Simulation summary

tetragonal LiFrS (space group P4/nmm, No. 129)
functional: r2SCAN+rVV10
basal-plane hole effective mass: 1.1 m₀

CrAu5 (space group Cm)
functional: DFT-r2SCAN
net magnetization: 0.00 μB per atom

triclinic C$_{16}$H$_{13}$N$_{3}$ (space group P-1, No. 2)
functional: DFT-HSE06
calculated min. direct gap: 2.71 eV
calculated E$_{g}$ (with SOC): 2.66 eV

orthorhombic Sc$_{4}$SrO$_{6}$ (space group Cmcm, No. 63)
functional: DFT-r2SCAN
bulk modulus K: 159 GPa